Calculated properties

Crystal; Symmetry; Theory; Remark; Direct optical absorption onset E_onset at 1 μm⁻¹ [eV]; Theoretical offset of the absorption onset above the band gap [eV]; Direct optical absorption onset E_onset at 10 μm⁻¹ [eV]; α_direct at λ = 589 nm [per μm]; Limiting efficiency of a 0.5-micrometre-thick solar cell based on the direct absorption spectrum [%]
TbYCu2O4; P-3m1; r²SCAN shifted to the HSE06 gap; 4f levels left out; 4.03; 0.11; 4.08; 0.00; 0.0
Br7CsSb2; P-1; r²SCAN+rVV10 shifted to the HSE06 gap; -; 3.48; 0.05; 3.55; 0.00; 1.3
O7P2V; P-1; r²SCAN+U shifted to the HSE06 gap; -; 2.98; 0.07; 4.22; 0.00; 3.1
H8Li5Mn; Cmmm; r²SCAN shifted to the HSE06 gap; -; 3.88; 1.04; 5.48; 0.00; 0.5